Simulation summary

Crystal	Symmetry	Case	Method	Remark	E(-/2-) - E_VBM [eV]	E_CBM - E(-/2-) [eV]
monoclinic HfO2	P21/c	vacancy of O next to a vacancy of O, on the O site with 4 Hf neighbours at a mean 2.20 Å and the O site with 4 Hf neighbours at a mean 2.20 Å, net spin 1 μB at charge -1 and 0 μB at charge -2	HSE	the spin is unsure	5.31	0.40